First-principles data

| compound | symmetry | system | method | result | experiment |
|---|---|---|---|---|---|
| In3Al3P4As2 | Cm | - | PBE | theoretical widest gap in the density of states around EF 1.424 eV; theoretical energy gap between occupied and unoccupied states 1.424 eV | - |
| willemite-II Si3N4 | - | - | HSE06+D3(BJ) | theoretical widest gap in the density of states around EF 5.488 eV; theoretical energy gap between occupied and unoccupied states 5.488 eV | Si3N4 (amorphous): band gap = 5.0 eV (approximate value) |
| Hf3ZrO8 | Amm2 | Nb substituting for Hf (site 2 of 2), 1 in 6 | HSEsol | theoretical widest gap in the density of states around EF 3.309 eV; theoretical energy gap between occupied and unoccupied states 1.596 eV; net spin magnetization integrated over the cell 1 μB; largest on-site spin moment 0.772 μB | - |
| LiBiPb2O6 | R3 | hafnium substitutional on lead (HfPb) (site 2 of 2), substituted fraction x = 1/6 | rev-vdW-DF2 | theoretical widest gap in the density of states around EF 1.071 eV; theoretical energy gap between occupied and unoccupied states 1.071 eV | - |